Computed values

* transition state of the gas-phase oxidative addition TaHCp2 + CH3OH → TaH2(CH3O)Cp2, S = 0 pathway: ωB97X-D3(BJ) d(O–H) of the breaking bond 1.29 Å, Mayer bond order of the scissile oxygen–hydrogen bond 0.32, length of the developing tantalum–oxygen bond 2.24 Å, Mayer bond order between the bond-forming Ta and O atoms 0.49, length of the developing tantalum–hydrogen bond 1.82 Å, Mayer bond order between the bond-forming Ta and H atoms 0.53